Calculated properties

r²SCAN gives trigonal ordered Si<sub>0.5</sub>Ge<sub>0.25</sub>Sn<sub>0.25</sub> [P3m1, trigonal] (uniaxial strain ∥ [0001]: +1%) a mean transverse strain of -0.171 %. PBE predicts that BaSrTi2O6 [P4/mmm] (+0.5% uniaxial strain along [001]) has a mean transverse strain of -0.125 %. PBEsol gives rhombohedral yttrium aluminum oxide YAlO<sub>3</sub> [R32, rhombohedral] (uniaxial strain ∥ [1-100]: -1.2%) a mean transverse strain of 0.423 %. PBEsol gives rhombohedral Ca-La-Hf-Zn compound CaLa<sub>2</sub>HfZn<sub>4</sub> [R-3m, rhombohedral] (uniaxial strain ∥ [0001]: +1%) a mean transverse strain of -0.241 %. PBEsol predicts that LiNbCl6 [R-3] (-2.4% uniaxial strain along [0001]) has a mean transverse strain of 0.820 %. PBEsol predicts that wurtzite BeTe [P6<sub>3</sub>mc, hexagonal] (uniaxial strain ∥ [11-20]: +1.5%) has a mean transverse strain of -0.301 %. r²SCAN predicts that tetragonal Ru-In compound RuIn<sub>3</sub> [P4<sub>2</sub>/mnm, tetragonal] (uniaxial strain ∥ [001]: -1.5%) has a mean transverse strain of 0.466 %. PBE+D3(BJ) predicts that trigonal tungsten molybdenum sulfide WMo<sub>2</sub>S<sub>6</sub> [P3m1, trigonal] (uniaxial strain ∥ [11-20]: +1%) has a mean transverse strain of -0.217 %.